DFT results

With optB88-vdW//rev-vdW-DF2, we obtain for the reaction CH2CHCH2* → CH2CHCH* + H* on Rh(111) (remark: not checked against measurements) a reaction energy (each species adsorbed separately) of 0.17 eV.
With rev-vdW-DF2//r2SCAN+rVV10, we obtain for the reaction [C8H20NSi]* + HfCl4 → Cl* + [C8H20NSi]HfCl3* at a full inhibitor layer of butyl(dimethylamino)dimethylsilane (bound by SiMe2(nBu)(NMe2) → SiC8H20N* + ½ H2; 2.0 per nm²) on clean W(110) (slab cell with a surface area of 1.48 nm²) (remark: not checked against measurements) a reaction energy (from the separated reactants to the adsorbed products) of 0.50 eV.